Crystal & Space group & Case & Functional & μ_tot (per 16-atom cell, 9.3% tensile strain) [μ_B] & μ_tot (per 16-atom cell, 10% tensile strain) [μ_B] & μ_tot (per 16-atom cell, 12.5% tensile strain) [μ_B] \\
\hline
ruthenium & P63/mmc & ordered alloy with Co substituting for 1 of 16 Ru atoms, charge-neutral Ru15Co cell with P-6m2 symmetry, under [0001] uniaxial tensile stress, remaining stresses zero & r2SCAN meta-GGA & 0.60 & 0.35 & -0.41 \\